Computed values

## third transition state in the aqueous cleavage of the Si-Sb bond of Si(OH)3-SbH2 (a cluster model of antimony-doped silicon) by water, 3 further explicit waters, in pure water, associative path; at this point: H transfer
B3LYP-D4/C-PCM results
Si–Sb distance to the leaving group: 4.520 Å
magnitude of the imaginary vibrational frequency: 1287 cm-1